Relaxed structures from a DFT study of an adatom of Ca on free-standing monolayer 2H-WSe2

They can include metastable forms and reference structures, such as a clean host or a free molecule. Learned potentials proposed many of the starting structures, and made any amorphous part.

A slab (CaSe72W36, charge +2), relaxed in HSE06:
109
Lattice="19.7233 0 0 -9.8616 17.0809 0 0 0 19" pbc="T T F"
Se 6.576 1.899 6.839
Se 9.862 1.899 6.839
Se 4.933 4.745 6.841
Se 8.219 4.746 6.834
Se 11.505 4.745 6.841
Se -3.287 7.583 6.849
Se 0.002 7.583 6.849
Se 3.29 7.591 6.839
Se 6.576 7.591 6.834
Se 9.861 7.59 6.834
Se 13.148 7.591 6.839
Se -4.932 10.437 6.838
Se -1.643 10.434 6.839
Se 1.646 10.437 6.838
Se 4.933 10.437 6.839
Se 8.219 10.437 6.841
Se 11.505 10.437 6.839
Se -6.581 13.288 6.849
Se -3.289 13.286 6.839
Se 0.004 13.286 6.839
Se 3.295 13.288 6.849
Se -4.937 16.136 6.849
Se -1.643 16.133 6.838
Se 1.651 16.136 6.849
Se 0.003 1.899 6.906
Se 3.289 1.901 6.858
Se 13.148 1.901 6.858
Se 16.434 1.899 6.906
Se -1.643 4.732 6.876
Se 1.648 4.743 6.858
Se 14.789 4.743 6.858
Se 6.578 13.282 6.858
Se 9.859 13.282 6.858
Se -8.228 16.138 6.876
Se 4.942 16.138 6.876
Se 8.219 16.128 6.906
W 3.291 0.004 8.527
W 6.578 0.003 8.504
W 9.86 0.002 8.504
W 13.146 0.004 8.526
W 8.219 2.85 8.5
W 1.676 2.865 8.537
W 4.942 2.85 8.511
W 11.496 2.85 8.511
W 14.761 2.865 8.536
W 0.007 5.694 8.527
W 3.296 5.7 8.511
W 6.579 5.695 8.5
W 9.859 5.695 8.5
W 13.141 5.7 8.511
W 16.431 5.694 8.527
W -1.643 8.539 8.507
W 1.648 8.541 8.504
W 4.935 8.538 8.5
W 8.219 8.536 8.5
W 11.503 8.538 8.5
W 14.789 8.541 8.504
W -3.287 11.387 8.5
W 0.001 11.386 8.5
W 3.289 11.383 8.504
W 6.573 11.376 8.511
W 9.864 11.376 8.511
W 13.148 11.383 8.504
W -4.93 14.234 8.507
W -1.643 14.234 8.5
W 1.645 14.234 8.507
W 4.933 14.228 8.527
W 8.219 14.197 8.537
W 11.504 14.228 8.527
W -1.643 2.861 8.56
W -9.849 17.073 8.56
W 6.563 17.073 8.56
Se 0.052 1.927 10.202
Se 3.326 1.903 10.188
Se 6.587 1.899 10.169
Se 9.851 1.899 10.168
Se 13.111 1.903 10.188
Se 16.385 1.927 10.202
Se 8.219 4.747 10.164
Se -1.643 4.78 10.201
Se 1.668 4.774 10.188
Se 4.945 4.752 10.17
Se 11.492 4.752 10.17
Se 14.769 4.775 10.188
Se -3.291 7.606 10.174
Se 0.005 7.606 10.174
Se 3.295 7.601 10.169
Se 6.578 7.59 10.164
Se 9.86 7.59 10.164
Se 13.142 7.601 10.168
Se -4.928 10.439 10.165
Se -1.643 10.442 10.165
Se 1.643 10.439 10.166
Se 4.927 10.427 10.168
Se 8.219 10.422 10.17
Se 11.511 10.427 10.168
Se 6.561 13.249 10.188
Se 9.877 13.249 10.188
Se -6.563 13.273 10.174
Se -3.283 13.283 10.165
Se -0.003 13.283 10.165
Se 3.277 13.273 10.174
Se -8.187 16.114 10.201
Se -4.915 16.128 10.174
Se -1.643 16.13 10.165
Se 1.629 16.128 10.174
Se 4.901 16.114 10.2
Se 8.219 16.072 10.202
Ca 18.079 0.948 12.166

A slab (CaSe72W36, charge +1, net moment 1 μB), relaxed in HSE06:
109
Lattice="19.7233 0 0 -9.8616 17.0809 0 0 0 19" pbc="T T F"
Se -0.001 1.896 6.718
Se 3.289 1.901 6.688
Se 6.575 1.898 6.678
Se 9.862 1.898 6.678
Se 13.149 1.901 6.689
Se 16.438 1.897 6.719
Se -1.644 4.734 6.704
Se 1.647 4.743 6.689
Se 4.932 4.745 6.679
Se 8.218 4.745 6.674
Se 11.504 4.745 6.679
Se 14.789 4.744 6.689
Se -3.287 7.585 6.687
Se 0 7.585 6.687
Se 3.288 7.591 6.678
Se 6.575 7.591 6.674
Se 9.861 7.591 6.674
Se 13.148 7.591 6.678
Se -4.931 10.437 6.679
Se -1.643 10.436 6.681
Se 1.644 10.438 6.68
Se 4.931 10.438 6.678
Se 8.218 10.436 6.678
Se 11.505 10.437 6.678
Se -6.579 13.287 6.686
Se -3.289 13.286 6.68
Se 0.003 13.286 6.681
Se 3.293 13.288 6.687
Se 6.577 13.283 6.689
Se 9.86 13.282 6.688
Se -8.226 16.136 6.704
Se -4.936 16.134 6.687
Se -1.643 16.132 6.679
Se 1.649 16.135 6.687
Se 4.941 16.137 6.704
Se 8.219 16.134 6.718
W 6.576 0.002 8.343
W 9.861 0.001 8.343
W 4.938 2.849 8.345
W 8.218 2.849 8.339
W 11.499 2.849 8.345
W 3.293 5.697 8.345
W 6.577 5.694 8.338
W 9.859 5.694 8.338
W 13.143 5.698 8.345
W -1.644 8.539 8.346
W 1.646 8.54 8.343
W 4.933 8.539 8.339
W 8.218 8.537 8.338
W 11.503 8.539 8.339
W 14.79 8.54 8.343
W -3.287 11.386 8.341
W 0.001 11.387 8.342
W 3.288 11.385 8.343
W 6.574 11.38 8.345
W 9.862 11.379 8.345
W 13.148 11.384 8.343
W -4.931 14.234 8.346
W -1.643 14.234 8.341
W 1.645 14.234 8.346
W 3.289 0.005 8.356
W 13.148 0.005 8.357
W -1.642 2.852 8.38
W 1.663 2.857 8.356
W 14.774 2.858 8.357
W 0.005 5.691 8.357
W 16.43 5.691 8.357
W 4.936 14.23 8.357
W 8.219 14.213 8.356
W 11.502 14.229 8.356
W -9.856 17.077 8.38
W 6.57 17.077 8.381
Se 0.026 1.911 10.03
Se 3.31 1.904 10.017
Se 6.581 1.899 10.005
Se 9.855 1.899 10.005
Se 13.127 1.904 10.018
Se 16.412 1.912 10.03
Se 4.94 4.749 10.005
Se 8.218 4.746 10.001
Se 11.497 4.749 10.005
Se -1.644 4.766 10.03
Se 1.661 4.76 10.017
Se 14.776 4.761 10.018
Se -3.291 7.599 10.009
Se 0.003 7.598 10.009
Se 3.292 7.596 10.005
Se 6.576 7.59 10.001
Se 9.86 7.59 10.001
Se 13.144 7.596 10.005
Se -4.93 10.438 10.004
Se -1.643 10.44 10.004
Se 1.643 10.438 10.004
Se 4.929 10.432 10.005
Se 8.218 10.427 10.005
Se 11.507 10.431 10.005
Se -6.569 13.277 10.009
Se -3.285 13.284 10.004
Se -0.001 13.284 10.005
Se 3.283 13.278 10.009
Se 6.57 13.263 10.017
Se 9.868 13.262 10.017
Se -8.198 16.12 10.029
Se -4.923 16.131 10.009
Se -1.644 16.131 10.004
Se 1.636 16.131 10.009
Se 4.913 16.121 10.029
Se 8.219 16.103 10.031
Ca 18.079 0.955 12.326

A slab (CaSe72W36, net moment 2 μB), relaxed in HSE06:
109
Lattice="19.7233 0 0 -9.8616 17.0809 0 0 0 19" pbc="T T F"
Se 3.324 1.879 6.738
Se 16.396 1.877 6.735
Se 0 1.933 6.849
Se 6.58 1.896 6.769
Se 9.861 1.893 6.758
Se 13.143 1.896 6.77
Se -1.646 4.74 6.782
Se 1.651 4.743 6.779
Se 4.94 4.737 6.766
Se 8.222 4.741 6.759
Se 11.503 4.741 6.759
Se 14.786 4.736 6.766
Se -3.29 7.587 6.76
Se 0 7.588 6.759
Se 3.292 7.589 6.761
Se 6.577 7.589 6.759
Se 9.862 7.591 6.759
Se 13.148 7.588 6.759
Se -4.934 10.439 6.761
Se -1.645 10.436 6.76
Se 1.645 10.436 6.76
Se 4.935 10.44 6.761
Se 8.221 10.44 6.765
Se 11.503 10.44 6.764
Se -6.583 13.291 6.775
Se -3.292 13.286 6.764
Se 0 13.283 6.76
Se 3.291 13.286 6.764
Se 6.583 13.291 6.775
Se 9.862 13.292 6.781
Se -4.932 16.134 6.778
Se -1.643 16.128 6.761
Se 1.642 16.128 6.761
Se 4.931 16.134 6.778
Se -8.23 16.151 6.811
Se 8.229 16.151 6.811
W 3.307 0.024 8.449
W 16.415 0.024 8.449
W 1.774 2.84 8.444
W 4.933 2.834 8.435
W 8.228 2.845 8.423
W 11.495 2.845 8.423
W 14.791 2.833 8.435
W 17.944 2.83 8.443
W 0.005 5.708 8.432
W 3.304 5.697 8.426
W 6.583 5.691 8.422
W 9.862 5.692 8.42
W 13.142 5.69 8.422
W 16.421 5.696 8.426
W -1.642 8.538 8.422
W 1.642 8.539 8.422
W 4.936 8.541 8.42
W 8.219 8.539 8.421
W 11.505 8.539 8.421
W 14.789 8.54 8.42
W -3.289 11.386 8.422
W 0 11.385 8.42
W 3.289 11.386 8.422
W 6.576 11.384 8.427
W 9.862 11.382 8.432
W 13.148 11.384 8.427
W -4.93 14.232 8.434
W -1.644 14.232 8.423
W 1.643 14.232 8.423
W 4.93 14.231 8.434
W 8.221 14.226 8.448
W 11.502 14.226 8.448
W -3.275 17.078 8.429
W 0 17.077 8.423
W 3.275 17.077 8.429
W 0 0.005 8.484
Se 6.591 1.898 10.088
Se 9.861 1.893 10.088
Se 13.131 1.898 10.088
Se 0 1.992 10.076
Se 4.946 4.748 10.089
Se 8.224 4.744 10.084
Se 11.501 4.744 10.084
Se 14.779 4.747 10.089
Se -1.658 4.762 10.085
Se 1.662 4.765 10.088
Se -3.292 7.593 10.083
Se 0 7.599 10.09
Se 3.294 7.595 10.083
Se 6.577 7.589 10.082
Se 9.862 7.589 10.082
Se 13.148 7.589 10.082
Se -4.929 10.433 10.084
Se -1.644 10.436 10.081
Se 1.644 10.436 10.081
Se 4.93 10.434 10.084
Se 8.216 10.429 10.088
Se 11.508 10.429 10.089
Se -6.564 13.271 10.098
Se -3.282 13.279 10.087
Se 0 13.28 10.083
Se 3.282 13.279 10.087
Se 6.564 13.271 10.098
Se 9.862 13.266 10.109
Se -8.179 16.121 10.116
Se -4.907 16.127 10.096
Se -1.636 16.126 10.088
Se 1.635 16.125 10.088
Se 4.907 16.127 10.096
Se 8.178 16.121 10.115
Se 3.338 1.89 10.154
Se 16.382 1.887 10.158
Ca -0.003 0.139 12.265

A slab (CaSe72W36, net moment 2 μB), relaxed in HSE06:
109
Lattice="19.7233 0 0 -9.8616 17.0809 0 0 0 19" pbc="T T F"
Se 3.277 1.899 6.744
Se 6.572 1.897 6.737
Se 9.865 1.897 6.737
Se 13.16 1.899 6.744
Se 1.634 4.746 6.747
Se 4.924 4.742 6.74
Se 8.219 4.741 6.732
Se 11.513 4.742 6.74
Se 14.802 4.746 6.748
Se -1.644 4.802 6.701
Se -3.288 7.6 6.75
Se 0.001 7.601 6.749
Se 3.283 7.591 6.736
Se 6.573 7.586 6.734
Se 9.864 7.586 6.734
Se 13.153 7.591 6.737
Se -4.93 10.444 6.739
Se -1.644 10.446 6.739
Se 1.642 10.444 6.738
Se 4.927 10.432 6.738
Se 8.218 10.43 6.737
Se 11.509 10.432 6.739
Se -6.578 13.285 6.747
Se -3.289 13.29 6.741
Se 0.001 13.29 6.741
Se 3.291 13.285 6.746
Se 6.571 13.269 6.749
Se 9.865 13.269 6.749
Se -8.22 16.125 6.746
Se -4.938 16.135 6.748
Se -1.644 16.133 6.737
Se 1.651 16.135 6.748
Se 4.931 16.124 6.744
Se -0.03 1.882 6.802
Se 16.469 1.881 6.804
Se 8.218 16.097 6.763
W 3.28 0.003 8.413
W 6.577 0.001 8.401
W 9.859 0.002 8.401
W 13.157 0.002 8.413
W 4.93 2.844 8.401
W 8.219 2.847 8.396
W 11.506 2.843 8.402
W 1.661 2.86 8.411
W 14.776 2.86 8.411
W -1.64 3.009 8.422
W -3.272 5.702 8.414
W -0.016 5.703 8.414
W 3.282 5.699 8.402
W 6.576 5.689 8.395
W 9.861 5.689 8.396
W 13.155 5.699 8.403
W 4.93 8.534 8.397
W 8.218 8.532 8.396
W 11.507 8.534 8.398
W -4.935 8.55 8.403
W -1.643 8.555 8.406
W 1.648 8.551 8.402
W -6.573 11.384 8.403
W -3.287 11.392 8.402
W -0.001 11.392 8.402
W 3.286 11.384 8.402
W 6.572 11.368 8.403
W 9.864 11.368 8.403
W -8.216 14.232 8.415
W -4.932 14.233 8.405
W -1.644 14.239 8.401
W 1.644 14.233 8.405
W 4.928 14.233 8.414
W 8.218 14.195 8.414
W 6.569 16.996 8.43
W 9.864 17 8.43
Se -0.002 1.9 10.045
Se 16.441 1.898 10.042
Se 3.296 1.904 10.072
Se 6.578 1.899 10.061
Se 9.859 1.899 10.061
Se 13.141 1.903 10.072
Se 4.932 4.746 10.058
Se 8.218 4.743 10.058
Se 11.505 4.745 10.058
Se -1.643 4.822 10.141
Se 1.648 4.759 10.071
Se 14.789 4.758 10.072
Se -3.291 7.61 10.065
Se 0.005 7.611 10.065
Se 3.288 7.594 10.063
Se 6.575 7.584 10.057
Se 9.861 7.584 10.058
Se 13.148 7.594 10.064
Se -4.93 10.444 10.066
Se -1.643 10.449 10.067
Se 1.643 10.444 10.065
Se 4.926 10.425 10.062
Se 8.218 10.421 10.063
Se 11.509 10.426 10.063
Se -6.57 13.277 10.068
Se -3.285 13.289 10.064
Se -0.002 13.289 10.064
Se 3.283 13.277 10.067
Se 6.564 13.251 10.072
Se 9.871 13.251 10.073
Se -8.196 16.115 10.097
Se -4.926 16.133 10.064
Se -1.643 16.134 10.064
Se 1.639 16.133 10.063
Se 4.907 16.113 10.099
Se 8.218 16.069 10.095
Ca 18.08 1.065 12.299

A slab (CaSe72W36), relaxed in HSE06:
109
Lattice="19.7233 0 0 -9.8616 17.0809 0 0 0 19" pbc="T T F"
Se 6.573 1.903 6.637
Se 9.862 1.9 6.63
Se 13.15 1.903 6.637
Se 4.932 4.745 6.637
Se 8.218 4.748 6.629
Se 11.505 4.748 6.629
Se 14.791 4.745 6.637
Se -3.287 7.591 6.635
Se 0 7.586 6.639
Se 3.287 7.591 6.635
Se 6.574 7.595 6.63
Se 9.862 7.594 6.629
Se 13.149 7.595 6.631
Se -4.933 10.443 6.635
Se -1.645 10.44 6.634
Se 1.645 10.44 6.634
Se 4.933 10.443 6.634
Se 8.221 10.442 6.636
Se 11.503 10.441 6.636
Se -3.294 13.292 6.639
Se 0 13.289 6.634
Se 3.294 13.292 6.638
Se -1.647 16.136 6.635
Se 1.647 16.136 6.635
Se 0 1.877 6.679
Se 3.286 1.9 6.651
Se 16.437 1.901 6.652
Se -1.644 4.731 6.654
Se 1.644 4.731 6.654
Se -6.589 13.296 6.653
Se 6.589 13.296 6.653
Se 9.862 13.289 6.65
Se -8.239 16.147 6.678
Se -4.945 16.143 6.653
Se 4.945 16.144 6.653
Se 8.239 16.147 6.679
W 3.286 0.02 8.323
W 6.578 0.008 8.301
W 9.862 0.004 8.294
W 13.145 0.008 8.301
W 16.438 0.021 8.323
W 1.657 2.839 8.324
W 18.066 2.84 8.324
W 4.938 2.854 8.303
W 8.221 2.852 8.293
W 11.503 2.852 8.293
W 14.785 2.854 8.304
W 0 5.693 8.309
W 3.293 5.698 8.301
W 6.578 5.698 8.293
W 9.862 5.697 8.29
W 13.145 5.698 8.294
W 16.43 5.698 8.302
W -4.931 8.543 8.294
W -1.644 8.542 8.297
W 1.644 8.542 8.296
W 4.931 8.543 8.294
W 8.219 8.54 8.293
W 11.504 8.54 8.293
W -3.288 11.39 8.296
W 0 11.39 8.294
W 3.288 11.39 8.296
W 6.576 11.385 8.3
W 9.862 11.382 8.302
W 13.147 11.385 8.301
W -4.934 14.239 8.309
W -1.644 14.237 8.296
W 1.644 14.238 8.296
W 4.935 14.239 8.308
W 8.234 14.229 8.323
W 11.49 14.23 8.323
W 0 0.003 8.371
Se 0 1.934 10.017
Se 3.311 1.914 9.995
Se 6.585 1.906 9.962
Se 9.862 1.902 9.956
Se 13.138 1.906 9.962
Se 16.412 1.915 9.995
Se 8.221 4.75 9.954
Se 11.502 4.75 9.954
Se -1.651 4.759 9.97
Se 1.652 4.758 9.97
Se 4.941 4.753 9.961
Se 14.782 4.754 9.962
Se -3.289 7.598 9.959
Se 0 7.599 9.961
Se 3.289 7.598 9.958
Se 6.576 7.594 9.956
Se 9.862 7.591 9.954
Se 13.148 7.594 9.956
Se -4.929 10.438 9.958
Se -1.643 10.442 9.956
Se 1.643 10.442 9.956
Se 4.929 10.438 9.958
Se 8.218 10.43 9.961
Se 11.505 10.43 9.961
Se -6.569 13.276 9.97
Se -3.284 13.286 9.961
Se 0 13.287 9.956
Se 3.284 13.286 9.96
Se 6.569 13.276 9.969
Se 9.862 13.261 9.994
Se -8.189 16.118 10.016
Se -4.918 16.136 9.97
Se -1.64 16.135 9.958
Se 1.64 16.135 9.958
Se 4.918 16.136 9.969
Se 8.189 16.118 10.016
Ca 0.001 -0.001 12.371

A slab (CaSe72W36, charge -1, net moment 1 μB), relaxed in r2SCAN+rVV10:
109
Lattice="19.7951 0 0 -9.8975 17.143 0 0 0 19" pbc="T T F"
Se -8.214 16.162 6.68
Se 3.29 1.868 6.845
Se 6.596 1.901 6.817
Se 9.89 1.901 6.817
Se 13.182 1.905 6.822
Se 16.461 1.921 6.822
Se 1.644 4.726 6.829
Se 4.938 4.743 6.826
Se -1.653 4.757 6.812
Se 8.241 4.76 6.817
Se 11.539 4.763 6.815
Se 14.835 4.769 6.823
Se -3.302 7.614 6.819
Se 0 7.603 6.826
Se 3.297 7.609 6.819
Se 6.596 7.617 6.817
Se 9.893 7.622 6.817
Se 13.192 7.623 6.817
Se -4.948 10.477 6.816
Se -1.65 10.473 6.819
Se 1.652 10.471 6.815
Se 4.954 10.478 6.819
Se 8.256 10.489 6.827
Se 11.546 10.477 6.817
Se -3.307 13.335 6.817
Se 0 13.33 6.819
Se 3.31 13.336 6.827
Se 6.622 13.35 6.829
Se 9.92 13.355 6.845
Se -1.651 16.183 6.814
Se 1.65 16.189 6.819
Se 4.948 16.19 6.813
Se -0.033 1.837 6.915
Se -6.623 13.346 6.859
Se -4.976 16.204 6.862
Se 8.289 16.248 6.918
W 6.624 0.011 8.489
W 16.409 0.058 8.506
W 1.664 2.845 8.507
W 4.964 2.84 8.495
W 8.243 2.855 8.483
W 11.533 2.86 8.482
W 14.822 2.867 8.491
W 18.048 2.898 8.506
W -3.295 5.713 8.487
W -0.004 5.694 8.493
W 3.292 5.705 8.488
W 6.592 5.712 8.483
W 9.892 5.715 8.48
W 13.183 5.721 8.482
W -4.949 8.574 8.481
W -1.652 8.567 8.482
W 1.652 8.568 8.482
W 4.949 8.568 8.482
W 8.244 8.573 8.483
W 11.543 8.573 8.483
W -3.299 11.431 8.483
W 0.004 11.423 8.48
W 3.3 11.423 8.482
W 6.599 11.435 8.489
W 9.916 11.421 8.495
W 13.195 11.4 8.489
W -4.94 14.277 8.497
W -1.654 14.28 8.483
W 1.649 14.285 8.483
W 4.962 14.294 8.493
W 8.261 14.273 8.507
W -8.254 14.406 8.517
W -9.651 17.002 8.544
W -6.719 17.08 8.516
W -0.004 17.136 8.482
W 3.298 17.134 8.488
Se -0.034 1.904 10.126
Se 9.891 1.901 10.146
Se 8.244 4.762 10.145
Se 11.537 4.764 10.146
Se -3.303 7.62 10.147
Se 0 7.614 10.144
Se 3.299 7.616 10.147
Se 6.596 7.617 10.146
Se 9.893 7.618 10.146
Se 13.192 7.622 10.146
Se -1.647 10.473 10.144
Se 1.651 10.472 10.147
Se 4.948 10.473 10.148
Se 8.25 10.477 10.15
Se -6.6 13.321 10.143
Se 0.001 13.328 10.144
Se 3.301 13.33 10.145
Se -4.944 16.197 10.14
Se 1.644 16.188 10.148
Se 8.233 16.217 10.124
Se 3.309 1.889 10.177
Se 6.609 1.903 10.16
Se 13.171 1.908 10.151
Se 16.44 1.933 10.186
Se -1.66 4.782 10.179
Se 1.651 4.753 10.163
Se 4.946 4.754 10.151
Se 14.828 4.777 10.15
Se -4.942 10.471 10.152
Se 11.55 10.465 10.16
Se -3.295 13.328 10.157
Se 6.603 13.331 10.164
Se 9.911 13.327 10.177
Se -1.643 16.182 10.154
Se 4.923 16.184 10.179
Se -8.147 16.122 10.409
Ca 19.699 0.055 12.32

A slab (CaSe72W36, charge -1, net moment 1 μB), relaxed in r2SCAN+rVV10:
109
Lattice="19.7951 0 0 -9.8975 17.143 0 0 0 19" pbc="T T F"
Se 8.249 16.142 6.663
Se 3.319 1.91 6.834
Se 6.604 1.899 6.834
Se 9.893 1.899 6.834
Se 13.177 1.911 6.833
Se 1.644 4.758 6.836
Se 4.951 4.766 6.837
Se 8.248 4.763 6.83
Se 11.546 4.766 6.837
Se 14.852 4.759 6.835
Se 3.299 7.617 6.839
Se 6.599 7.623 6.833
Se 9.898 7.623 6.833
Se 13.198 7.617 6.839
Se -4.95 10.473 6.841
Se -1.649 10.466 6.841
Se 1.652 10.474 6.842
Se 4.951 10.482 6.839
Se 8.248 10.474 6.83
Se 11.546 10.482 6.839
Se -6.611 13.342 6.839
Se -3.303 13.33 6.842
Se 0.005 13.33 6.842
Se 3.314 13.342 6.839
Se -4.952 16.185 6.833
Se -1.649 16.185 6.835
Se 1.654 16.186 6.833
Se 0.012 1.858 6.904
Se 16.484 1.858 6.904
Se -1.649 4.718 6.862
Se -3.296 7.601 6.853
Se -0.002 7.601 6.853
Se 6.621 13.346 6.864
Se 9.876 13.345 6.864
Se -8.292 16.225 6.9
Se 4.994 16.226 6.9
W 3.343 0.033 8.513
W 13.153 0.034 8.513
W 18.146 2.846 8.543
W 1.724 2.885 8.514
W 4.962 2.858 8.501
W 8.248 2.859 8.496
W 11.534 2.859 8.501
W 14.771 2.886 8.514
W 0.001 5.693 8.521
W 3.293 5.713 8.505
W 6.604 5.719 8.497
W 9.892 5.719 8.497
W 13.203 5.713 8.505
W 16.496 5.693 8.521
W -1.649 8.566 8.511
W 1.653 8.567 8.506
W 4.95 8.573 8.5
W 8.248 8.574 8.499
W 11.547 8.573 8.5
W 14.844 8.567 8.506
W -6.599 11.435 8.504
W -3.297 11.422 8.504
W -0.001 11.422 8.504
W 3.301 11.436 8.505
W 6.611 11.409 8.506
W 9.887 11.409 8.506
W -4.957 14.284 8.505
W -1.649 14.283 8.502
W 1.659 14.284 8.505
W 4.953 14.277 8.515
W 11.544 14.277 8.515
W 8.249 14.399 8.521
W 6.816 17.024 8.535
W 9.683 17.025 8.535
W -3.299 17.132 8.501
W 0.001 17.132 8.501
Se -8.268 16.21 10.145
Se 4.971 16.211 10.145
Se 0.062 1.877 10.159
Se 3.342 1.914 10.185
Se 6.61 1.902 10.163
Se 9.887 1.902 10.163
Se 13.155 1.915 10.185
Se 16.434 1.877 10.158
Se -1.649 4.748 10.204
Se 1.662 4.77 10.193
Se 4.96 4.767 10.164
Se 8.248 4.763 10.162
Se 11.537 4.767 10.164
Se 14.834 4.771 10.193
Se -3.301 7.614 10.172
Se 0.003 7.614 10.173
Se 3.305 7.619 10.167
Se 6.601 7.62 10.163
Se 9.896 7.62 10.163
Se 13.192 7.619 10.167
Se -4.95 10.475 10.167
Se -1.649 10.473 10.172
Se 1.652 10.475 10.167
Se 4.949 10.476 10.168
Se 8.249 10.466 10.177
Se 11.548 10.476 10.168
Se -6.603 13.335 10.177
Se -3.3 13.33 10.165
Se 0.002 13.33 10.165
Se 3.305 13.336 10.177
Se 6.607 13.327 10.169
Se 9.89 13.326 10.169
Se -4.941 16.184 10.179
Se -1.649 16.186 10.166
Se 1.643 16.184 10.179
Se 8.249 16.126 10.445
Ca 18.144 1.255 12.337

A slab (CaSe72W36, charge -1, net moment 1 μB), relaxed in r2SCAN+rVV10:
109
Lattice="19.7951 0 0 -9.8975 17.143 0 0 0 19" pbc="T T F"
Se 3.323 1.893 6.755
Se 6.599 1.908 6.791
Se 9.898 1.901 6.769
Se 13.197 1.908 6.79
Se 16.472 1.893 6.755
Se -1.649 4.754 6.8
Se 1.65 4.754 6.8
Se 4.955 4.757 6.784
Se 8.25 4.759 6.776
Se 11.546 4.759 6.776
Se 14.841 4.757 6.784
Se -3.3 7.617 6.781
Se 0 7.618 6.773
Se 3.301 7.617 6.782
Se 6.599 7.616 6.77
Se 9.898 7.619 6.777
Se 13.197 7.616 6.77
Se -4.949 10.478 6.78
Se -1.651 10.475 6.779
Se 1.652 10.475 6.779
Se 4.95 10.478 6.78
Se 8.252 10.476 6.784
Se 11.544 10.476 6.784
Se -6.607 13.341 6.799
Se -3.302 13.334 6.776
Se 0 13.334 6.78
Se 3.303 13.334 6.776
Se 6.608 13.341 6.799
Se 9.898 13.334 6.785
Se -8.259 16.203 6.827
Se -4.956 16.196 6.799
Se -1.648 16.189 6.78
Se 1.649 16.189 6.779
Se 4.957 16.196 6.798
Se 8.26 16.203 6.827
Se 0 1.917 6.858
W 9.898 0.005 8.441
W 8.266 2.855 8.442
W 11.53 2.855 8.441
W 3.309 5.715 8.446
W 6.606 5.719 8.441
W 9.898 5.712 8.438
W 13.19 5.719 8.441
W 16.487 5.715 8.446
W -1.639 8.57 8.442
W 1.64 8.57 8.442
W 4.96 8.569 8.44
W 8.241 8.563 8.44
W 11.555 8.563 8.44
W 14.836 8.569 8.44
W -3.298 11.435 8.442
W 0 11.428 8.44
W 3.299 11.435 8.442
W 6.599 11.421 8.447
W 13.197 11.421 8.447
W -1.656 14.282 8.443
W 1.657 14.282 8.442
W -3.289 17.14 8.448
W 3.29 17.14 8.447
W 3.312 0.041 8.466
W 16.483 0.042 8.466
W 1.758 2.845 8.463
W 4.933 2.847 8.453
W 14.863 2.848 8.453
W 18.037 2.844 8.463
W 0.001 5.735 8.453
W 9.898 11.433 8.452
W -4.936 14.282 8.454
W 4.937 14.282 8.454
W 8.271 14.267 8.467
W 11.524 14.267 8.467
W 9.898 17.133 8.508
Se 6.61 1.91 10.104
Se 9.898 1.901 10.114
Se 13.186 1.91 10.103
Se 0 1.983 10.108
Se -1.659 4.777 10.108
Se 1.66 4.777 10.109
Se 4.962 4.768 10.109
Se 8.252 4.761 10.103
Se 11.544 4.761 10.103
Se 14.834 4.768 10.109
Se -3.302 7.623 10.102
Se 0 7.63 10.118
Se 3.304 7.623 10.102
Se 6.599 7.616 10.11
Se 9.898 7.616 10.101
Se 13.197 7.616 10.11
Se -4.945 10.472 10.105
Se -1.649 10.476 10.103
Se 1.65 10.476 10.103
Se 4.946 10.472 10.105
Se 8.247 10.464 10.107
Se 11.549 10.464 10.107
Se -6.588 13.321 10.114
Se -3.292 13.328 10.116
Se 0 13.332 10.103
Se 3.293 13.328 10.115
Se 6.589 13.321 10.114
Se 9.898 13.308 10.147
Se -8.201 16.169 10.141
Se -4.931 16.19 10.114
Se -1.642 16.187 10.107
Se 1.643 16.187 10.107
Se 4.932 16.19 10.113
Se 8.201 16.169 10.14
Se 3.341 1.905 10.177
Se 16.455 1.905 10.177
Ca 0 0.074 12.245
